Simulation summary

LDA predicts that rhombohedral Sc3Y5As2P6 (space group R-3m, No. 166) has a calculated energy gap of 0.00 eV.
rev-vdW-DF2 gives a sheet of ZrSnSSe3 (space group Pmn21) (1 layer) a calculated energy gap of 0.00 eV.
HSE06 predicts that a (11-20) slab of trigonal NiCo3Rh2 (space group P3m1, No. 156) (6.4 Å thick) (remark: doubtful: it includes the strain energy of another functional's geometry) has a γ_surf of 1.92 J/m².
HSE06 gives the (100) surface of BaCaGe (space group Pnma) (17.0 Å film) (remark: doubtful: it includes the strain energy of another functional's geometry) a γ_surf of 0.89 J/m².